{"formula": "Mg3ZnSi2O8", "sg": "Cm", "case": "uniaxially strained by +2% along [001]", "xc": "RS-DDH", "calculated energy gap [eV]": 6.8}
{"formula": "half-Heusler TiIrAs", "xc": "GGA-PBEsol", "C44 [GPa]": 81.65, "Poisson's ratio (Voigt–Reuss–Hill average)": 0.341, "vL (polycrystal) [km/s]": 5.163, "transverse elastic wave velocity in the polycrystal [km/s]": 2.536, "Debye temperature from elastic constants [K]": 330.4}
{"formula": "KNaTl2I4", "sg": "P2/m", "case": "uniaxially strained by -1.5% along [100]", "xc": "GW (G0W0@r2SCAN)", "calculated energy gap [eV]": 4.5}
{"formula": "CsCl-type CsI", "sg": "Pm-3m", "case": "at 2 GPa", "xc": "HSE06+BSE", "electron–hole binding energy of the lowest direct excitonic state [eV]": 0.484, "photon energy of the first optically allowed exciton resonance [eV]": 4.583, "n at 589 nm including e–h interaction": 2.096, "lab value": "CsI (Pm-3m) at ambient pressure: refractive index 1.79 (typical value)"}
{"formula": "Cd2Si2P3As", "sg": "C2", "xc": "MACE-MPA-0 (machine-learned potential)", "arithmetic mean of the Voigt and Reuss shear moduli [GPa]": 28.88, "Hill-averaged Young's modulus [GPa]": 76.80, "Poisson's ratio (Voigt–Reuss–Hill average)": 0.329, "vL (polycrystal) [km/s]": 5.237, "transverse elastic wave velocity in the polycrystal [km/s]": 2.642, "Debye temperature from elastic constants [K]": 312.3}
{"formula": "Sc6Co3In2Ga", "sg": "Cmmm", "xc": "HSE06", "calculated energy gap [eV]": 0.0}
{"formula": "InGa2BAsP3", "sg": "Cm", "xc": "vdW-DF2", "remark": "doubtful: it includes the strain energy of another functional's geometry", "heat of formation [eV atom⁻¹]": 0.0}
{"formula": "ZrMo2O8", "sg": "C2/m", "case": "strained +2.25% in shear between [100] and [010]", "xc": "r2SCAN+D3(BJ)", "strain energy per atom [meV/atom]": 0.955, "τ [GPa]": 0.930}
{"formula": "Sn3Si2Ge4C3", "sg": "Cm", "xc": "HSE03", "density of electronic states g(E) within roughly 0.4 eV on either side of the Fermi level [states/eV per atom]": 0.031, "enthalpy of mixing ΔH_mix from the R3m end members SnGe2C and SnSi2C [meV/atom]": -35.30}
{"formula": "Be3HgTe4", "sg": "P-43m", "case": "(110)-plane biaxial strain: -3%", "xc": "GGA-PBEsol", "remark": "doubtful", "static εr": 12}
{"formula": "La2Ag3AuSi4", "sg": "C222", "case": "at 4.5 GPa", "xc": "GGA-PBEsol", "lowest zone-centre optic mode frequency (negative when imaginary) [1/cm]": 80.44}
{"formula": "WRuCoNi", "sg": "Pmmm", "xc": "r²SCAN", "unit cell dimension a [Å]": 3.636, "b-axis length [Å]": 3.681, "lattice constant c [Å]": 3.733, "D_calc [g/cm^3]": 13.38, "⟨dNN⟩ [Å]": 2.587, "shortest Ni–neighbor distance in the first coordination shell [Å]": 2.587}
{"formula": "Nb3W", "sg": "Pm-3n", "xc": "PET-OMat-S (machine-learned potential)", "remark": "without LO-TO splitting", "highest phonon wavenumber at q = 0 (without LO–TO splitting) [1/cm]": 298}
{"formula": "Y2Pt2Cu", "sg": "Immm", "xc": "r²SCAN", "polarization-averaged intraband plasma energy [eV]": 3.524, "ρ × λ (directional average) [10⁻¹⁶ Ω m²]": 20.51}
{"formula": "CsLiTa2O6", "sg": "Pmm2", "xc": "LDA", "remark": "doubtful: it includes the strain energy of another functional's geometry", "heat of formation [eV atom⁻¹]": -2.9}
{"formula": "Ba4SSe3", "sg": "P4/mmm", "xc": "HSE06", "calculated Eg (direct) [eV]": 2.863}
{"formula": "GaSnSb", "sg": "P-3m1", "case": "uniaxially strained by -1.5% along [1-100]", "xc": "GGA-PBEsol", "remark": "without LO-TO splitting", "highest phonon wavenumber at q = 0 (without LO–TO splitting) [1/cm]": 239}
{"formula": "Sn2GeSi", "sg": "Fmm2", "case": "(100)-plane biaxial strain: -0.5%", "xc": "LDA", "density of electronic states g(E) within roughly 0.2 eV on either side of the Fermi level [states/eV per atom]": 0.120}
{"formula": "TiMoAl2", "sg": "Imm2", "xc": "GGA-PBEsol", "Poisson's ratio (Voigt–Reuss–Hill average)": 0.327, "vL (polycrystal) [km/s]": 6.461, "transverse elastic wave velocity in the polycrystal [km/s]": 3.274, "Debye temperature from elastic constants [K]": 440.1}
{"formula": "MgCd5S4Se2", "sg": "Cm", "xc": "HSE06", "calculated Eg (direct) [eV]": 2.178}
{"formula": "GaZrCN", "sg": "R3m", "xc": "GGA-PBEsol", "calculated Eg (direct) [eV]": 1.578}
{"formula": "PbO", "sg": "Imm2", "case": "(001)-plane biaxial strain: +0.8%", "xc": "MACE-MPA-0 (machine-learned potential)", "strain energy per atom [meV/atom]": 0.519, "mean in-plane stress (negative in compression) [GPa]": 0.458}
{"formula": "Zn2Si", "sg": "R-3m", "xc": "HISS", "calculated energy gap [eV]": 0.0}
{"formula": "Sc2GaN3", "sg": "I4/mmm", "case": "at 3 GPa", "xc": "HSE06", "calculated Eg (direct) [eV]": 1.552}
{"formula": "SnPtS2Te2", "sg": "P2/m", "case": "-2.4% uniaxial strain along [100]", "xc": "HSE12s", "calculated Eg (direct) [eV]": 0.508}
{"formula": "YIn2Cu3O6", "sg": "C2/m", "xc": "SOGGA", "remark": "doubtful", "directionally averaged hole effective mass (harmonic mean) [mₑ]": 4.394}
{"formula": "HfTiCu", "sg": "P4/nmm", "xc": "r²SCAN", "lowest zone-centre optic mode frequency (negative when imaginary) [1/cm]": 75.48}
{"formula": "WPt2", "sg": "Immm", "case": "at 4 GPa", "xc": "PET-OMAD-S (machine-learned potential)", "remark": "without LO-TO splitting", "highest phonon wavenumber at q = 0 (without LO–TO splitting) [1/cm]": 193}
{"formula": "Mg2CdAu3Zn2", "sg": "Immm", "xc": "HSE06", "incompressibility [GPa]": 80}
{"formula": "BaCaAg4S4", "sg": "C2/m", "xc": "GGA-PBEsol", "vL (polycrystal) [km/s]": 4.146, "transverse elastic wave velocity in the polycrystal [km/s]": 2.078, "Debye temperature from elastic constants [K]": 249.8}
{"formula": "K2NaH2F", "sg": "Cm", "case": "(001)-plane biaxial strain: +2.4%", "xc": "evGW0@r2SCAN", "calculated energy gap [eV]": 6.4}
{"formula": "In3GaAsPSb2", "sg": "Cm", "case": "(001)-plane biaxial strain: -1.5%", "xc": "r²SCAN", "strain energy per atom [meV/atom]": 3.970, "mean in-plane stress (negative in compression) [GPa]": -1.464}